DFT results

[r²SCAN on HSE06 geometries] rutile SnO₂ (space group P4₂/mnm, no. 136), substitutional aluminum impurity at the tin site, charge +1, spin 1, about C1 symmetry, nucleus: Sn with 6 O at 2.06 to 2.09 Å, 3.68 Å from the atom with the most spin (remark: the isotropic part lacks core polarization): isotropic ¹¹⁹Sn hyperfine coupling a = 26.8 MHz, axial ¹¹⁹Sn hyperfine coupling b (A∥ = a + 2b) = -0.25 MHz
[HSE06 ΔSCF on r²SCAN+rVV10 geometries] a-SiO₂ (4.1 Si-CH₃/nm²), C atom (in a molecule with no bond to the surface; bonded to H, 2 C and Hf; one of 5 alike) of intact adsorbed HfCp(NMe2)3, coverage 0.69 per nm² (remark: its lab check passed, but had no case like this; one small patch, and a learned potential made the glass): core-level C 1s binding energy (from the vacuum level of the adsorbate-free surface, calibrated to one measured line) = 289.28 eV
[transition-state theory on optB88-vdW//r²SCAN+rVV10] bare molybdenum(110), MoCl5 adsorbed on a full inhibitor layer of butanal (bound by butanal → C4H7O* + ½ H2; 5.9 per nm²), less one molecule per cell,, 1.54 nm² cell, gas at 10 Pa (remark: not checked against measurements; each molecule is taken to wait as the bound ion; the adsorbed precursor is ionized, so this holds only at about one per cell; with estimated vibrations): log10 of the equilibrium fractional coverage by the intact molecule, ignoring reactions (400 °C) = -1.4
[rev-vdW-DF2//r²SCAN+rVV10] H/Si(110) (1 H on each first-layer Si), PH3 adsorbed, 1.25 nm² cell (remark: not checked against measurements): molecular adsorption energy (negative if bound) = -0.16 eV